gaseous MoCl5(hmds), name: (bis(trimethylsilyl)amido)pentachloromolybdenum | G0W0@ωB97X-D3(BJ)//ωB97X-D3(BJ) (remark: not checked against measurements) | ionisation energy of occupied level 13, counted from the highest, degenerate levels grouped 13.8 eV | ionisation energy of occupied level 14, counted from the highest, degenerate levels grouped 13.9 eV | ionisation energy of occupied level 15, counted from the highest, degenerate levels grouped 14.2 eV | ionisation energy of occupied level 16, counted from the highest, degenerate levels grouped 14.6 eV | ionisation energy of occupied level 17, counted from the highest, degenerate levels grouped 15.0 eV | ionisation energy of occupied level 18, counted from the highest, degenerate levels grouped 15.3 eV
amorphous InGaO_x (In/Ga = 1/5), O atom (bonded to 1 In and 2 Ga; 3.99 Å from the defect) at an O vacancy holding one H (charge -1; as H on metal; the missing O was bonded to 1 In and 2 Ga; nearest metals Ga at 1.8 Å, In at 2.1 Å, Ga at 2.1 Å, Ga at 3.4 Å and Ga at 3.6 Å) | LAK on r2SCAN geometries (remark: such values missed their lab check; a learned potential made the glass; metals trap two of the electrons, and in HSE06 such forms are almost never as stable as charge +1) | ¹⁷O quadrupole coupling C_Q (eQV_zz/h) 5.11 MHz
one additional O atom incorporated in an amorphous Ni50Ta50 matrix, one supercell, lowest-energy site, neighbors Ta 2.13, Ta 2.21, Ta 2.22, Ta 2.25, Ta 2.25, Ta 2.27 Å, no zero-point energy | PBEsol on rescaled r2SCAN geometries (remark: not checked against measurements; a learned potential made the glass) | energy change per atom on dissolving from triplet O2 gas into the most stable site -3.85 eV
wurtzite Al0.75Sc0.25N co-doped with Ca (4.17% of cation sites) and Hf (4.17% of cation sites), 0 GPa, one Al32Sc12Hf2Ca2N48 quasirandom supercell, spatially uniform +P to −P switching through P6_3/mmc | HSE06 on r2SCAN+rVV10 geometries | computed E_gap (at the transition state) 2.99 eV
amorphous InZnO_x (In/Zn = 1/1), Zn atom (bonded to 4 O; 3.29 Å from the defect) at an O vacancy with one H 4.1 Å away (charge -1; as H on metal; the missing O was bonded to 2 In and 2 Zn; the metals nearest to the vacant site are Zn at 1.6 Å, In at 1.8 Å, In at 2.5 Å, In at 3.1 Å and Zn at 3.3 Å) | LAK on r2SCAN geometries (remark: such values missed their lab check; a learned potential made the glass; metals trap two of the electrons, and in HSE06 such forms are almost never as stable as charge +1) | ⁶⁷Zn quadrupole coupling C_Q (eQV_zz/h) 28.0 MHz
α-cristobalite SiO2(101) with a single-silanol density of 4.9 nm⁻², band of the symmetric C-H stretch of CH3 bonded to O (2 modes per cell) at the reacting site after the step O-Hf(OMe)3* + H2S → O-Hf(OMe)2(SH)* + MeOH (earlier: Hf(OMe)4 monomer binds at O-H and loses OMe as MeOH), 1.6 nm² per periodic cell | r2SCAN+rVV10 (remark: the product may have lower forms) | average length of the stretching bonds 1.095 Å | interatomic force constant along the bond axis, from the Cartesian Hessian 29.3 eV/Å²
hydroxylated α-Al2O3(0001), with 15.3 bridging OH per nm², band of the bend of OH bonded to three Al (the lower in wavenumber of 2 such; one mode per cell) at the reacting site after the step O-SiMe3* + AlMe3 → O-AlMe2* + SiMe4 (earlier: SiMe3(NMe2) binds at O-H and loses NMe2 as HNMe2), 1.4 nm² cell | rev-vdW-DF2 (remark: such values missed their lab check in r2SCAN+rVV10; the product may have lower forms; less sure, as it couples to atoms that were held) | harmonic frequency 807 cm-1
cubic SrTiO3 (Pm-3m), Er on Ti's site | HSE06 hybrid DFT (remark: the host's gap is unsure; set by a bond between the host's own atoms, which hardly bind the guest; not checked against measurements; 4f levels left out) | transition level ε(-/+) measured from the VBM 0.60 eV | transition level ε(-/+) measured down from the CBM 2.73 eV
gallium nitride (GaN), Cd–Al defect pair (Cd_Ga–Al_Ga), charge -1, atom: N with 1 Al at 1.84 Å, 2 Ga at 1.90 to 1.91 Å and 1 Cd at 2.19 Å, 1.8 Å from the defect | HSE06 ΔSCF on r2SCAN geometries (remark: such values missed their lab check) | binding-energy shift of the N 1s photoemission peak from its position in the defect-free material -1.15 eV
niobium boride (NbB2) (P6/mmm, hexagonal), Ga diffusion via vacancies, substituting for Nb, as a complex with a vacant Nb site | r2SCAN meta-GGA | Q_Bader(Ga), lowest-energy state 0.77 e | magnetic moment of Ga in the lowest-energy state 0 μ_B | ground-state relaxation volume -1.3 Å³ | shortest Ga-B distance in the lowest-energy state 2.03 Å
zinc-blende SiGe, Co at an interstitial site, an ordered alloy, charge +1, spin 1, about Td symmetry, nucleus: Si with 4 Ge at 2.40 to 2.44 Å and 1 Co at 2.45 Å, 2.45 Å from the atom with the most spin, mean of 4 alike | r2SCAN on HSE06 geometries | spin density integrated over the atom's Voronoi cell 0.034 electrons
O/Ru(0001) at θ = 1/4 ML, hcp hollow sites, (2×2), band of the antisymmetric N-C stretch of CH3 bonded to N (mixed with the rock of CH3 bonded to N; the lower in wavenumber of 2 such; 2 modes per cell) at the reacting site after the step Ti(NMe2)4 → Ti(NMe2)3* + NMe2*, 1.0 nm² per periodic cell | r2SCAN+rVV10 (remark: the product may have lower forms) | average length of the stretching bonds 1.465 Å | interatomic force constant along the bond axis, from the Cartesian Hessian 18.1 eV/Å² | relative weight of the specified vibration in the band 46 %
amorphous phase of In-Ga-Zn-O with 5:1:6 cation stoichiometry, Zn atom (neighbours O at 1.96, 2.03 and 2.03 Å; H at 1.68 Å; nearest metal Zn at 2.87 Å; 1.68 Å from the defect) at two interstitial H from a split H2 (charge 0; as one H on metal and a hydroxyl; the metals nearest to either H are Zn at 1.7 Å, Zn at 1.8 Å, In at 2.7 Å, Zn at 2.7 Å and Zn at 2.7 Å) | HSE06 ΔSCF on r2SCAN geometries (remark: not checked against measurements; a learned potential made the glass) | Zn 2p chemical shift in binding energy, referenced to the average of all Zn sites in the defect-free film 0.20 eV
θ-CuAl2(001) (Al-terminated)/α-quartz SiO2(0001) (O-terminated) CSL interface with Mn in place of Al, on the most loosely packed Al site, 1.08 nm²/solute, 3:5 matched surface cells, rotated 15°, SiO2 strained by 3.5%/-0.4% | r2SCAN meta-GGA (remark: not checked against measurements; an idealized interface, with no sites tried inside the SiO2; the partner has distorted) | E_seg relative to a substitutional site in bulk CuAl2 (negative if bound) 0.09 eV
amorphous In-Ga-Zn oxide (In:Ga:Zn = 10:1:1), In atom (bonded to 6 O; 3.85 Å from the defect) at an O vacancy (charge +2; the missing O was bonded to 4 In; nearest metals In at 2.0 Å, In at 2.2 Å, In at 2.3 Å, In at 2.3 Å and Ga at 3.4 Å) | r2SCAN meta-GGA (remark: not checked against measurements; a learned potential made the glass; without the cell's charged background, about 0.2 eV higher per unit of positive charge; with the core hole its sign may differ) | initial-state contribution to the In 1s binding energy shift from the average over In atoms in the defect-free film -0.14 eV | In 1s binding energy shift in the initial-state approximation, relative to the same atom without the defect -0.03 eV
cleavage of the Si–O bond by H3PO4 in water for the Si(OH)3-OSi(OH)3 cluster model of SiO2, associative attack at 1 molar etchant, with 6 more water molecules included explicitly | r2SCAN-D4/SMD//B3LYP-D4 (remark: this method missed its lab check) | G(reactant complex) − G(separated reactants) at 25 °C -9.6 kJ mol⁻¹ | Gibbs energy of activation Δ‡G for TS1 measured from the isolated reactants (formation of the Si-O bond, 25 °C) 52.9 kJ mol⁻¹ | Gibbs free energy change for forming the intermediate adduct from the separated reactants at 25 °C 44.9 kJ mol⁻¹ | ΔG(separated reactants → TS2) for Si–O bond cleavage with transfer of hydrogen at 25 °C 53.2 kJ mol⁻¹ | Gibbs free energy of the product complex relative to the separated reactants at 25 °C 6.5 kJ mol⁻¹
clean TiN(100) slab, Cl atom (in Cl3Si; bonded to Si, and to Ti of the surface; one of 4 alike) of the adsorbed product of the step Si2Cl6 → SiCl3* + SiCl3* (SiCl3 = trichlorosilyl), surface coverage 0.86 nm⁻² | PBEsol ΔSCF on r2SCAN+rVV10 geometries (remark: its lab check passed, but had no case like this; the product may have lower forms) | BE(Cl 2p3/2) relative to the Fermi edge with single-line experimental calibration 199.78 eV
SiH3CH3(ads) → CH3(ads) + SiH3(ads) on the Si-terminated (111) surface of NiSi2 at a PF3 precoverage of 1.7 nm⁻², slab cell with a surface area of 1.15 nm² | harmonic transition-state theory on r2SCAN+rVV10//rev-vdW-DF2 (remark: the same calculation in rev-vdW-DF2 missed its lab check on clean surfaces' barriers; an adsorbed state may be short-lived) | base-10 logarithm of the per-site reverse rate constant in s⁻¹ at 300 °C and unit coverages -11.4
the reaction Rh(CH2CHCHCH2)(Cp)* → Rh(cyclo[CCHCHCHCH])(CH2CHCHCH2)* + H* on Rh(211) precovered with 7.9 NH per nm², 1.78 nm² cell | harmonic transition-state theory on RPBE//rev-vdW-DF2 (remark: may be too fast, as any rise to the separated fragments isn't counted; the reactant is unbound in this method, so this means little) | decadic logarithm of the forward rate coefficient in s⁻¹ at 200 °C -13.4 | decadic logarithm of the forward rate coefficient in s⁻¹ at 300 °C -9.1 | decadic logarithm of the forward rate coefficient in s⁻¹ at 400 °C -6.0
Si(110), with one H on each top Si atom, then modified (added HCl: 1.6 per nm²), recoil ejection of H from the surface, kick along the outward normal to the H atom, which has 1 H-Si bond to the surface and lies 1.12 Å below the highest atom, 1.25 nm² cell at 0 K | r2SCAN molecular dynamics (remark: this method missed its lab check on differences between elements' cohesive energies; from the kinematics of one elastic head-on hit from behind, so not a sputtering threshold) | min. He ion impact energy for threshold recoil 6.19 eV | min. Ne ion impact energy for threshold recoil 22.0 eV | min. Ar ion impact energy for threshold recoil 41.4 eV | min. Kr ion impact energy for threshold recoil 84.7 eV | min. Xe ion impact energy for threshold recoil 132 eV | threshold incident electron energy E_th for knock-on ejection 1.83 keV
magnesium zinc selenide (MgZn7Se8) (F-43m, cubic), Ag at the Mg position, atomically ordered alloy | DD-RSH-CAM (remark: a lower state may be missing; a further charge may be stable; this method missed its lab check) | highest stable defect charge state 1 e | lowest thermodynamically stable charge state -1 e
monoclinic HfO2(010) sandwiched between TiN(001) electrodes with an excess of 7.5 O atoms/nm², N atom (bonded to 1 N at 1.40 Å and 3 Ti at 2.00 to 2.08 Å; bonded to the added N; in the electrode's outer plane) at interstitial N (in the electrode's outer plane) in a stack | LAK ΔSCF on r2SCAN geometries (remark: atoms' shifts narrowly missed their lab check; one small model of the interface; includes a wider rearrangement of the stack) | N 1s XPS peak position in binding energy (E_F = 0, calibrated to one measured peak) 397.34 eV | ΔE_B(N 1s) relative to the electrode-interior average without the defect 0.34 eV
an O vacancy with added N near the interface of amorphous SiO2 on amorphous InGaZnO4 (model 2), 2.3 Å into the amorphous InGaZnO4 from interface 1 | HSE06 hybrid DFT (remark: one site in one model) | net spin polarization N↑ − N↓ in charge state +3 0.00 μ_B | nearest-neighbour distance of the N atom (N–O), q = +3 1.418 Å | intrinsic atomic orbital charge, N atom, q = +3 -0.27 e
fluorinated monoclinic ZrO2(001), with 7.5 bridging F per nm², etch step *ZrF2 + *O + HF(g) + HF(g) → *ZrF2-F + *O-H + HF(g) (HF splitting its H-F bond over ZrF2 and O, with a second HF as the proton's relay), A_cell = 1.07 nm² | r2SCAN+rVV10 | computed HOMO–LUMO gap of the thin slab before the step, including surface states 4.43 eV | computed thin-slab band gap including surface states after the reaction step and removal of any gaseous product 4.41 eV